First-principles data

Mg3Y3PdCuGa (space group P-6), Cd substituting for Cu, 16.7% Cd; PBEsol; density of states within about 0.4 eV of the Fermi level: 0.718 states/eV per atom
monoclinic NiRu₂IrLa₂ (space group C2/m, #12); PBEsol; density of states within about 0.4 eV of the Fermi level: 0.859 states/eV per atom; energy of mixing from La2Ru3Ni and La2Ir3Ni in the R-3m structure: -2.076 meV/atom
orthorhombic Al₄Cu₂Rh (space group Cmmm, #65), manganese-on-copper substitution, 1 in 8; HSE06; density of states within about 0.4 eV of the Fermi level: 0.208 states/eV per atom
Sc5Ti3N8 (space group R-3m), Ta substituting for Sc (site 3 of 3), 1 in 10; r2SCAN+SOC; density of states within about 0.4 eV of the Fermi level: 0.286 states/eV per atom
Pt4Cu3 (space group R3), Pd substituting for Pt (site 1 of 2), 1 in 16; HISS; density of states within about 0.4 eV of the Fermi level: 0.442 states/eV per atom
cubic Sc₃SiC (space group Pm-3m, #221), arsenic-on-silicon substitution, 1 in 7; LDA; density of states within about 0.4 eV of the Fermi level: 0.471 states/eV per atom
cubic GaCr₆Ge (space group Pm-3, #200), lead-on-gallium substitution, 1 in 4; optB86b-vdW; density of states within about 0.4 eV of the Fermi level: 0.776 states/eV per atom
tetragonal InAu₁₂Pd₃ (space group P4/mmm, #123), neutral vacant palladium site (site 2 of 2), 32-atom cell; MS1; density of states within about 0.4 eV of the Fermi level: 0.329 states/eV per atom